First-principles data

Within DFT (r2SCAN), Ru at the Fe position (Ru_Fe) (next to 1 Co, 10 Fe and 3 Pd) in rhombohedral Fe₆CoPd in R-3m (1 in every 24 substituted) is found to have an electronic DOS in a window of about ±0.4 eV centered on the Fermi energy of 0.551 states/eV per atom, a degree of spin polarisation around E_F of -48.24 %, a total magnetization of the cell of 75.07 μB and a maximum atom-resolved spin moment of 3.100 μB.

The (100) surface of tetragonal lithium hexafluoroplatinate(IV) (Li₂PtF₆) in P4₂/mnm (slab thickness = 7.0 Å) was studied in HISS, where its ionization potential (IP) equals 9.57 eV.

Within HISS, Mn at the Fe position (Mn_Fe) in cubic Cs₂RbFeF₆ in Fm-3m (1 in every 4 substituted) (remark: doubtful) is found to have a computed largest energy gap near the Fermi level of 4.692 eV and a computed HOMO-LUMO gap of 4.692 eV.

Within TM, tetragonal SrLaGe₄ in I-4m2 (remark: doubtful: it includes the strain energy of another functional's geometry) is found to have an E_form of -0.67 eV atom⁻¹.

A neutral Se-on-C antisite defect (Se_C) in Hf₂CSe MAX phase (32-atom simulation cell, with respect to the elemental phases) was studied in DFT (r2SCAN), where its ΔE_f equals 2.49 eV.

Within hybrid DFT (HSE06), the (001) orthorhombic PbBrI surface in Pnma (slab thickness = 10.6 Å) (remark: doubtful: it includes the strain energy of another functional's geometry) is found to have a surface energy γ of 0.19 J m⁻².

SrCaAg2O4 in P-1 was studied in DFT (PBEsol), where its longitudinal acoustic velocity (polycrystalline average) equals 5.004 km s⁻¹, its speed of sound (shear waves, polycrystal) equals 2.578 km s⁻¹ and its Debye temperature from elastic constants equals 355.4 K.

Within r2SCAN+rVV10, the (001) cubic VAl₁₂ surface in Im-3 (slab thickness = 3.8 Å) is found to have an electronic DOS in a window of about ±0.2 eV centered on the Fermi energy of 0.398 states/eV per atom and a maximum atom-resolved spin moment of 2.474 μB.